Cu segregant at the Σ3 (111)[1-10] STGB in bcc W (W substitutional site, 2.0 Å off the boundary plane, 1 solute/0.70 nm²) was studied in r2SCAN meta-GGA (remark: this method missed its lab check), where its energy change on moving the solute from a substitutional site in bulk W to the segregation site equals -0.65 eV.